Computed values

AgGe2Br5 (C2/m)
functional: r2SCAN+rVV10
magnetic moment: 0.00 Bohr magnetons per atom

CdBi3 (Pm-3m)
functional: r2SCAN+rVV10
magnetic moment: 0.00 Bohr magnetons per atom

ordered Sn0.5Ge0.5Te (Pm)
functional: r2SCAN+rVV10
magnetic moment: 0.00 Bohr magnetons per atom

Cu2Ga4Bi (I4/mmm)
functional: GGA-PBEsol
magnetic moment: 0.00 Bohr magnetons per atom

ordered Hg0.2Zn0.8Te (Cmc2_1)
functional: r2SCAN+rVV10
magnetic moment: 0.00 Bohr magnetons per atom

SrMgSn2O6 (R3)
functional: r²SCAN
magnetic moment: 0.00 Bohr magnetons per atom

PbHgTi2O6 (R3)
functional: r²SCAN
magnetic moment: 0.00 Bohr magnetons per atom

La2Pd3Si5 (Ibam)
functional: r²SCAN
magnetic moment: 0.00 Bohr magnetons per atom